First-principles data

We ran r2SCAN+rVV10 on Pd on Al's site in GaAlSb2 in P-4m2 (an ordered alloy) (remark: the spin is unsure) and found that its number of unpaired electrons in the 0 charge state is 1, its number of unpaired electrons in the -1 charge state is 2, its number of unpaired electrons in the -2 charge state is 1, its local magnetic moment on the Pd atom in charge state 0, within its PAW sphere is 0.23 μB, its local magnetic moment on the Pd atom in charge state -1, within its PAW sphere is 0.44 μB and its local magnetic moment on the Pd atom in charge state -2, within its PAW sphere is 0.23 μB. We ran r2SCAN on Ir on Ta's site in Aurivillius-phase SrBi2Ta2O9 in Cmc21 (remark: the spin is unsure) and found that its number of unpaired electrons in the -2 charge state is 0.0, its local magnetic moment on the Ir atom in charge state +3, within its PAW sphere is 0.62 μB, its local magnetic moment on the Ir atom in charge state +2, within its PAW sphere is 1.02 μB, its local magnetic moment on the Ir atom in charge state +1, within its PAW sphere is 1.47 μB, its local magnetic moment on the Ir atom in charge state 0, within its PAW sphere is 1.07 μB and its local magnetic moment on the Ir atom in charge state -1, within its PAW sphere is 0.62 μB. When a substitutional Pt impurity at the Mg site in normal spinel MgAl2O4 is calculated with r2SCAN (remark: the spin is unsure), the number of unpaired electrons in the +3 charge state is 1, the number of unpaired electrons in the +2 charge state is 2, the number of unpaired electrons in the +1 charge state is 3, the number of unpaired electrons in the 0 charge state is 2, the number of unpaired electrons in the -1 charge state is 1 and the number of unpaired electrons in the -2 charge state is 0.0. When Cu on Si's site in HfSiO4 in I41/amd is calculated with r2SCAN (remark: the spin is unsure), the number of unpaired electrons in the +1 charge state is 0.0, the number of unpaired electrons in the -1 charge state is 2, the number of unpaired electrons in the -2 charge state is 1, the number of unpaired electrons in the -3 charge state is 0.0, the local magnetic moment on the Cu atom in charge state -1, within its PAW sphere is 0.96 μB and the local magnetic moment on the Cu atom in charge state -2, within its PAW sphere is 0.67 μB. We ran r2SCAN+rVV10 on a substitutional Bi impurity at the Mo site in 3R-MoS2 and found that its number of unpaired electrons in the 0 charge state is 1, its number of unpaired electrons in the -1 charge state is 0.0, its number of unpaired electrons in the -2 charge state is 1, its local magnetic moment on the Bi atom in charge state 0, within its PAW sphere is 0.00 μB and its local magnetic moment on the Bi atom in charge state -2, within its PAW sphere is 0.01 μB. We ran r2SCAN+rVV10 on Mn in an interstitial position in trigonal Te (remark: a lower state may be missing) and found that its number of unpaired electrons in the +2 charge state is 5, its number of unpaired electrons in the +1 charge state is 4, its local magnetic moment on the Mn atom in charge state +2, within its PAW sphere is 4.20 μB and its local magnetic moment on the Mn atom in charge state +1, within its PAW sphere is 3.95 μB. When Bi on Mg's site in MgZnSe2 in P-4m2 (an ordered alloy) is calculated with r2SCAN+rVV10, the number of unpaired electrons in the +1 charge state is 0.0 and the number of unpaired electrons in the 0 charge state is 1. When a substitutional Bi impurity at the Se site in ordered GeSe0.25S0.75 in P-1, No. 2 (an ordered alloy) is calculated with r2SCAN+rVV10, the number of unpaired electrons in the 0 charge state is 1, the number of unpaired electrons in the -1 charge state is 0.0 and the local magnetic moment on the Bi atom in charge state 0, within its PAW sphere is 0.30 μB. We ran r2SCAN on a substitutional C impurity at the O site in rock-salt MgO (remark: the spin is unsure) and found that its number of unpaired electrons in the +6 charge state is 0.0. When interstitial Ag in HfZrO4 in P21 (an ordered alloy) is calculated with r2SCAN (remark: the spin is unsure; a lower state may be missing; the guest may have taken a host atom's site), the number of unpaired electrons in the -1 charge state is 0.0. We ran r2SCAN on a substitutional Ca impurity at the Al site in Al7BN8 in Cm, No. 8 (an ordered alloy, on the 4b site with 4 N neighbours at a mean 1.90 Å) and found that its number of unpaired electrons in the +2 charge state is 1 and its number of unpaired electrons in the +1 charge state is 0.0. When a substitutional vanadium impurity at the Bi site in BiSbTe3 in P2/m, No. 10 (an ordered alloy) is calculated with r2SCAN+rVV10, the number of unpaired electrons in the 0 charge state is 2, the number of unpaired electrons in the -1 charge state is 3, the local magnetic moment on the V atom in charge state 0, within its PAW sphere is 2.26 μB and the local magnetic moment on the V atom in charge state -1, within its PAW sphere is 2.55 μB.